Calculated properties

MACE-MPA-0 (machine-learned potential) gives a neutral Rh-on-Ti antisite (next to 4 Pd, 1 Rh and 9 Ti) in Ti4RhPd in P4/mmm (54-atom cell, from the pure elements) an E<sub>form</sub> of -0.3 eV.
PET-OMAD-S (machine-learned potential) predicts that In substituting for Sn (next to 2 Si and 2 Sn) in Sn3Ge8Si in Pmm2 (1 in 12) has a substitution energy of 0.2 eV.
DFT (LDA) predicts that Au<sub>2</sub>CuAg<sub>5</sub> in Pmm2, No. 25 has a density of states N(E) averaged over approximately E<sub>F</sub> ± 0.4 eV of 0.275 states/eV per atom.
DFT-PBEsol gives the (100) face of Al<sub>2</sub>Rh<sub>2</sub>Ca in P4/mbm, No. 127 (film thickness 3.7 Å) a surface energy γ of 2.0 J/m2.
DFT-PBEsol gives Ir<sub>7</sub>CoFe<sub>4</sub> in Cmmm, No. 65 (remark: not the ground state) an average volume per atom of 13 Å^3/atom.
rVV10 predicts that substitutional molybdenum on the tantalum site (Mo<sub>Ta</sub>) (site 2 of 2) in IrTa in Pmma, No. 51 (substitution level 1/12) has a density of states N(E) averaged over approximately E<sub>F</sub> ± 0.4 eV of 0.743 states/eV per atom.
MS2 predicts that a neutral rubidium monovacancy (V<sub>Rb</sub>) in Rb<sub>2</sub>SiH<sub>5</sub>F in I4mm, No. 107 (36-atom simulation cell) (remark: doubtful) has a total spin magnetic moment of the cell of 0.025 μB and a largest local magnetic moment (spin contribution) of 0.019 μB.
DD-PBE0 predicts that substitutional tellurium on the selenium site (Te<sub>Se</sub>) in cinnabar-type HgSe in P3<sub>2</sub>21, No. 154 (substitution level 1/12) has a theoretical largest energy gap near the Fermi level of 1.286 eV and a theoretical HOMO-LUMO energy gap ΔE<sub>HL</sub> of 1.286 eV. Measurements on undoped HgSe (F-43m) find a band gap of 0.0 eV (zero-gap material).
DFT-r2SCAN predicts that PbAl<sub>23</sub>Ru<sub>4</sub> in Cm, No. 8 has a density of states N(E) averaged over approximately E<sub>F</sub> ± 0.4 eV of 0.273 states/eV per atom.
optPBE-vdW predicts that a neutral copper antisite on the manganese site (Cu<sub>Mn</sub>) in GaCu<sub>2</sub>Mn in P4/mmm, No. 123 (32-atom simulation cell) has a density of states N(E) averaged over approximately E<sub>F</sub> ± 0.4 eV of 0.458 states/eV per atom, a spin polarization ratio near the Fermi energy of 0.87 %, a total spin magnetic moment of the cell of 2.905 μB and a largest local magnetic moment (spin contribution) of 3.204 μB.
v2-sregTM gives PbGe<sub>4</sub> in Imm2, No. 44 a density of states N(E) averaged over approximately E<sub>F</sub> ± 0.4 eV of 0.098 states/eV per atom.
DFT (LDA) predicts that a (10-10)-oriented slab of Y<sub>3</sub>PTe<sub>2</sub> (slab thickness of about 11 Å, surface indexed in the ordered cell) has a theoretical VBM–CBM gap of 0.0 eV.
DFT (LDA) predicts that Ca2MnI6 in R-3 (remark: doubtful) has an effective mass of electrons of 3.80 m_e.
DFT-PBEsol gives the (110) face of Cr<sub>2</sub>W<sub>6</sub>V<sub>3</sub> in C2/m, No. 12 (film thickness 4.2 Å) a surface energy γ of 3.4 J/m2.
r2SCAN-L predicts that substitutional antimony on the silicon site (Sb<sub>Si</sub>) in PtY<sub>2</sub>Si<sub>3</sub> in P6/mmm, No. 191 (substitution level 1/12) has a density of states N(E) averaged over approximately E<sub>F</sub> ± 0.4 eV of 0.325 states/eV per atom.
SevenNet-l3i5 (machine-learned potential) predicts that CaBa<sub>2</sub>B<sub>2</sub>S<sub>6</sub> in C2/m, No. 12 has a lowest Γ-point phonon frequency excluding acoustic modes (imaginary reported as negative) of 41.59 cm^-1.
DFT-HSE06 predicts that the (010) surface of SrLaAgSTe2 in Cmcm (14.4 Å film) has a VBM depth below vacuum of 4.2 eV.
DFT-r2SCAN gives the (100) face of Cu<sub>2</sub>USi<sub>2</sub> in I4/mmm, No. 139 (film thickness 5.8 Å) (remark: doubtful) a vacuum work function of 4.1 eV.
r2SCAN+D3(BJ) gives V<sub>2</sub>CS<sub>2</sub> in P-3m1, No. 164 a unit-cell edge length a of 3.045 Å, a lattice parameter c of 8.328 Å, a D<sub>calc</sub> of 4.422 g cm⁻³, a nearest-neighbor distance averaged over all atoms of 2.179 Å and a mean layer spacing of 8.328 Å.
DFT-r2SCAN predicts that CaYSeS in R3m has a ΔH<sub>f</sub> of -2.3 eV atom⁻¹.
DFT-r2SCAN predicts that substitutional iodine on the selenium site (I<sub>Se</sub>) in ordered BeSe<sub>0.5</sub>Te<sub>0.5</sub> in I-42d, No. 122 (substitution level 1/16) (remark: doubtful) has a substitution energy of 3.0 eV.
DFT-r2SCAN gives the (100) face of GaIrZr<sub>4</sub> in I422, No. 97 (film thickness 9.9 Å) a surface energy γ of 2.0 J/m2.
DFT-PBEsol predicts that substitutional cobalt on the silver site (Co<sub>Ag</sub>) in AlAgS<sub>2</sub> in P3m1, No. 156 (with 25% cobalt) has a theoretical HOMO-LUMO energy gap ΔE<sub>HL</sub> of 0.000 eV.
DFT-r2SCAN gives the (10-10) face of MAX-phase AlHf<sub>2</sub>C (film thickness 11.2 Å) a surface energy γ of 2.6 J/m2.